Computed values

compound & space group & system & theory & result & expt. \\
\hline
Co2AlSi & P4/mmm & - & PET-OMat-S (machine-learned potential) & highest zone-centre vibration of the computed cell 405.3 cm⁻¹; energy of mixing from CoSi and CoAl in the Pm-3m structure -44.20 meV/atom & - \\
Si₄TaTi & C2/m, No. 12 & - & PET-OMAD-S (machine-learned potential) & volume 14 Å³ per atom & - \\
AlCuTi₂ & Pmmm, No. 47 & - & hybrid DFT (HSE06) & theoretical band gap 0.0 eV & - \\
PdPtSn2S8 & P-1 & +1.2% biaxial strain in the (100) plane & PET-MAD-S 1.6+D3(BJ) (machine-learned potential) & lowest optical phonon at the zone centre (negative if imaginary) 80.61 cm⁻¹ & - \\
Al₃BInP₅ & R3m, No. 160 & - & DFT (r2SCAN) & theoretical smallest direct gap 0.511 eV & - \\
GaHfZnZr & I4̄m2, No. 119 & - & DFT (r2SCAN) & lowest optical phonon at the zone centre (negative if imaginary) 137.9 cm⁻¹ & - \\
ilmenite CdSnO3 & R-3 & +1.5% uniaxial strain along [11-20] & OFR2 & theoretical band gap 1.1 eV & unstrained CdSnO3 (ilmenite, R-3): band gap = 3.07 eV \\
Ca₂ClInO₃ & P4/nmm, No. 129 & - & MACE-MPA-0+D3(BJ) (machine-learned potential) & formation energy -2.5 eV per atom & - \\
In2GaBSb2As2 & Pmm2 & - & hybrid DFT (HSE06) & theoretical band gap 0.0 eV & - \\
Ga₂Te₃ & I4₁md, No. 109 & biaxial ε∥ = +1.5%, (001) plane & DFT (r2SCAN) & volume 37 Å³ per atom & - \\
Cu2HgBrCl2I & P1 & - & PET-OMAD-S (machine-learned potential) & bulk modulus 20 GPa & - \\
AsCa₂K₂P & P4mm, No. 99 & - & DFT (PBEsol) & hole mass (harmonic mean over directions) 1.156 m_e; shear modulus (Hill average) 11.33 GPa; Young's modulus (Hill average) 29.43 GPa; elastic constant C11 50.20 GPa; elastic constant C12 3.37 GPa & - \\